Calculated properties

Within BEEF-vdW, substitutional Na on the Sr site (10-fold site) in O₅Sr₃Ti in I4/mcm, #140 (1 out of 12) is found to have a net spin moment of the cell of 1.002 μB and a largest spin moment on one atom of 0.192 μB.

Within HSE06, a neutral Ge vacancy defect in Ge₄Rh₅Sr₂ in Fmmm, #69 (33-atom host supercell, chemical potentials taken from the elemental phases) (remark: doubtful: it includes the strain energy of another functional's geometry) is found to have a formation energy of 2.74 eV.

Within r2SCAN, substitutional S on the Se site in Pd₂Se₃ in R3̄c, #167 (1 out of 24) is found to have a substitution energy of 0.09 eV.

Cl substituting for Se (site 1 of 4) in YPSe4 in P-1 (1 in 16) was studied in rVV10, where its calculated gap between filled and empty levels equals 0.276 eV.

CaGa₂PdSi in C2, #5 was studied in PET-OMat-S (machine-learned potential), where its shear modulus (Hill average) equals 30.10 GPa, its Young's modulus (Hill average) equals 79.46 GPa, its Poisson's ratio (Hill average) equals 0.320, its longitudinal speed of sound in a polycrystal equals 4.519 km/s, its transverse speed of sound in a polycrystal equals 2.326 km/s and its elastic Debye temperature equals 291.9 K.

Within SG4, InMgSc₂ in Pmmm, #47 is found to have a density of states within about 0.2 eV of the Fermi level of 0.986 states/eV per atom and a mean Fermi velocity of 2.512 10⁵ m/s.

Within r2SCAN+D3(BJ)-ATM, MgPd₂Zr(110) in Fm3̄m, #225 (thickness t = 11.4 Å) is found to have a work function of 3.88 eV.

Within PBEsol, AuGa₃Ge₂La₃(101̄0) in P6̄2m, #189 (thickness t = 18.9 Å) is found to have a calculated band gap of 0.00 eV.

Within optB88-vdW, a (111) surface slab of Pd₃V (~11 Å thick, outermost Pd replaced by Zn) is found to have a magnetic moment of 0.55 μB per atom.

Within PBEsol, Co₄Ni₃Pt(112̄0) in R3m, #160 (thickness t = 6.3 Å) is found to have a mean distance to the nearest neighbour of 2.360 Å, a distance between the film's outermost nuclei of 5.482 Å and a shortest distance between two atoms of 2.298 Å.

L21 MgNi₂Sb(110) (thickness t = 6.5 Å) was studied in r2SCAN+rVV10, where its surface energy equals 1.11 J/m².

A neutral K vacancy (site 3 of 3) in K3NaZn2Sn2 in Pm (32-atom cell, from the pure elements) was studied in r2SCAN, where its formation energy equals 1.18 eV.

MnTiW₂(110) in F4̄3m, #216 (thickness t = 8.6 Å) was studied in rMS-RPBEl, where its magnetic moment equals 0.28 μB per atom.

Within LDA, substitutional Sb on the Te site (next to 1 Be) in BeCd₄Te₅ in Cm, #8 (1 out of 15) (remark: doubtful: it includes the strain energy of another functional's geometry) is found to have a substitution energy of 1.45 eV.

Ru substituting for Ni (site 4 of 5) in NbNi14Zn in P4/mmm (1 in 28) was studied in optB88-vdW, where its density of states within about 0.4 eV of the Fermi level equals 1.419 states/eV per atom, its spin polarisation near the Fermi level equals -33.53 %, its net spin moment of the cell equals 9.93 μB and its largest spin moment on one atom equals 0.630 μB.

Within PBEsol, CHf₅N₄(110) in C2/m, #12 (thickness t = 9.1 Å) is found to have a surface energy of 2.99 J/m².